Simulation summary

Calculations on the reaction O-H* + BuCCH → O-(BuCCH·H)* (BuCCH = 1-hexyne) on amorphous Al₂O₃ with 7.2 OH per 100 Å² of surface (1.11 nm² surface unit cell) with r2SCAN+rVV10 (remark: one patch of a glass that a learned potential made; other bonds change too; the slab has a lower form) yield a H–C separation at the saddle point for the bond that forms of 1.66 Å, a C–O separation at the saddle point for the bond that forms of 1.89 Å, an O–H separation at the saddle point for the bond that breaks of 1.06 Å, a lower bound on the magnitude of the imaginary vibrational frequency at the transition state of 336 1/cm and a ZPE correction to the transition-state energy, relative to the separated reactants of 0.00 eV.
Calculations on the reaction RuEt(CO)2* + H2 → RuH(CO)2* + C2H6 on methylated amorphous SiO2 (a model of SiOCH), with 2.8 Si-CH3 and 1.4 OH per nm², carrying the product of O-H* + RuCpEt(CO)2 → O-RuEt(CO)2* + CpH (1.45 nm² surface unit cell) with r2SCAN+rVV10 (remark: one patch of a glass that a learned potential made; the slab may have a lower form) yield a H–C separation at the saddle point for the bond that forms of 2.21 Å, a Ru–H separation at the saddle point for the bond that forms of 1.59 Å, an interatomic H–H distance at the TS for a bond that breaks of 1.34 Å, a Ru–C separation at the saddle point for the bond that breaks of 2.12 Å, a lower bound on the magnitude of the imaginary vibrational frequency at the transition state of 376 1/cm and a ZPE correction to the transition-state energy, relative to the separated reactants of 0.11 eV.
With r2SCAN+rVV10, we obtain for the reaction O-H* + AlMe2(OiPr) → O-AlMe(OiPr)* + CH4 (first ligand exchange) on hydroxylated hexagonal La₂O₃(0001) surface with 10.0 OH/nm² (surface cell area 1.20 nm²) a R(H-C) in the transition-state geometry, new bond of 1.62 Å, a R(Al-O) in the transition-state geometry, new bond of 1.85 Å, a R(O-H) in the transition-state geometry, bond broken of 1.07 Å, a R(Al-C) in the transition-state geometry, bond broken of 2.40 Å and a lower bound on the magnitude of the imaginary frequency at the transition state of 387 1/cm.
Calculations on the reaction N-H* + AlEt3 → N-AlEt2* + C2H6 (AlEt3 = triethylaluminium) on amorphous Si3N4 with 4.3 NH2 and 4.3 NH per nm² (1.16 nm² cell) with r2SCAN+rVV10 (remark: one patch of a glass that a learned potential made; the slab has a lower form) yield a H–C separation at the saddle point for the bond that forms of 1.46 Å, an Al–N separation at the saddle point for the bond that forms of 1.86 Å, a N–H separation at the saddle point for the bond that breaks of 1.27 Å, an Al–C separation at the saddle point for the bond that breaks of 2.19 Å, a lower bound on the magnitude of the imaginary vibrational frequency at the transition state of 1019 1/cm and a ZPE correction to the transition-state energy, relative to the separated reactants of -0.01 eV.
Calculations on the reaction NH2* → NH* + H* (decomposition of an adsorbed fragment; the group's H moves to a surface C atom that is two bonds from its site) at two neighbouring top atoms (C-NH2 and bare C) on otherwise hydrogen-covered 4H-SiC(0001̄) (surface cell area 0.98 nm²) with r2SCAN+rVV10 yield a R(H-C) in the transition-state geometry, new bond of 1.48 Å, a R(N-H) in the transition-state geometry, bond broken of 1.34 Å and a lower bound on the magnitude of the imaginary frequency at the transition state of 1846 1/cm.
With r2SCAN+rVV10, we obtain for the reaction NH3(g) + CH3* → NH2* + CH4(g) (exchange with a surface group; the molecule's H atom bonds to the surface group's C atom, and the rest of the molecule stays on the surface) at a surface Ga atom on otherwise bare Al₀.₂₅Ga₀.₇₅N(101̄0) (adjacent N-H group, surface supercell of 1.29 nm²) (remark: one random arrangement of the alloy; the saddle covers only a later part of the step) a R(H-C) in the transition-state geometry, new bond of 1.32 Å, a R(N-H) in the transition-state geometry, bond broken of 1.45 Å, a R(Ga-C) in the transition-state geometry, bond broken of 3.85 Å and a lower bound on the magnitude of the imaginary frequency at the transition state of 1100 1/cm.
Calculations on the reaction O-H* + Ru(tmm)(CO)3 → O-Ru(CO)3(tmm·H)* (Ru(tmm)(CO)3 = tricarbonyl(trimethylenemethane)ruthenium) on amorphous WO3 with 4.1 OH per nm² (a model of tungsten's native oxide) (1.46 nm² cell) with r2SCAN+rVV10 (remark: one patch of a glass that a learned potential made) yield a H–C separation at the saddle point for the bond that forms of 1.31 Å, a Ru–O separation at the saddle point for the bond that forms of 3.24 Å, an O–H separation at the saddle point for the bond that breaks of 1.41 Å, a lower bound on the magnitude of the imaginary vibrational frequency at the transition state of 808 1/cm and a ZPE correction to the transition-state energy, relative to the separated reactants of -0.11 eV.
With r2SCAN+rVV10, we obtain for the reaction O-H* + HfCpCl3 → O-HfCl3* + CpH (HfCpCl3 = trichloro(cyclopentadienyl)hafnium) on amorphous Ta2O5 with 4.7 OH per nm² (1.27 nm² cell) (remark: one patch of a glass that a learned potential made; other bonds change too; the slab has a lower form) a H–C separation at the saddle point for the bond that forms of 1.32 Å, a Hf–O separation at the saddle point for the bond that forms of 2.01 Å, an O–H separation at the saddle point for the bond that breaks of 1.32 Å and a lower bound on the magnitude of the imaginary vibrational frequency at the transition state of 989 1/cm.
Calculations on the reaction AsH3(g) + CH3* → AsH2* + CH4(g) (exchange with a surface group; the molecule's H atom bonds to the surface group's C atom, and the rest of the molecule stays on the surface) at a surface Ga atom on otherwise clean GaAs(111)A-2×2 (adjacent As-H group, surface supercell of 1.66 nm²) with r2SCAN+rVV10 yield a R(H-C) in the transition-state geometry, new bond of 1.46 Å, a R(As-H) in the transition-state geometry, bond broken of 1.80 Å, a R(Ga-C) in the transition-state geometry, bond broken of 2.18 Å and a lower bound on the magnitude of the imaginary frequency at the transition state of 1129 1/cm.
Calculations on the reaction O-H* + ZnEt2 → O-ZnEt* + C2H6 (first ligand exchange) on hydroxylated (1̄11) surface of monoclinic HfO₂, bearing 2.3 terminal and 2.3 bridging OH groups per square nanometre (surface cell area 1.31 nm²) with r2SCAN+rVV10 yield a R(H-C) in the transition-state geometry, new bond of 1.42 Å, a R(Zn-O) in the transition-state geometry, new bond of 1.98 Å, a R(O-H) in the transition-state geometry, bond broken of 1.22 Å, a R(Zn-C) in the transition-state geometry, bond broken of 2.13 Å and a lower bound on the magnitude of the imaginary frequency at the transition state of 1070 1/cm.
With r2SCAN+rVV10, we obtain for the reaction Ru(EtCp)* + H2 → RuH* + EtCpH on amorphous TiO2 with 4.1 OH per nm², carrying the product of O-H* + Ru(EtCp)2 → O-Ru(EtCp)* + EtCpH (1.46 nm² cell) (remark: one patch of a glass that a learned potential made; the saddle may be that of another motion) a H–C separation at the saddle point for the bond that forms of 1.17 Å, a Ru–H separation at the saddle point for the bond that forms of 1.65 Å, an interatomic H–H distance at the TS for a bond that breaks of 3.19 Å and a lower bound on the magnitude of the imaginary vibrational frequency at the transition state of 1259 1/cm.
With r2SCAN+rVV10, we obtain for the reaction N-H* + GaMe3 → N-GaMe2* + CH4 (first ligand exchange) on (NH₂ + H)/AlN(101̄0) at a coverage of one NH₂ on each surface Al and one H on each surface N (0.93 nm² surface cell) a saddle-point distance R(H···C) of the bond formed in the reaction of 1.44 Å, a saddle-point distance R(Ga···N) of the bond formed in the reaction of 1.93 Å, a saddle-point distance R(N···H) of the bond broken in the reaction of 1.32 Å, a saddle-point distance R(Ga···C) of the bond broken in the reaction of 2.23 Å and a transition-state ν_imag (lower bound) of 1154 1/cm.